Simulation summary

| compound | theory | Tr(κL)/3 at 300 K [W/m·K] | orientation-averaged phonon thermal conductivity at 300 K for isotopically pure material [W/m·K] |
|---|---|---|---|
| antifluorite K2O | PET-MAD-S 1.6+D3(BJ) (machine-learned potential) | 4.539 | 4.557 |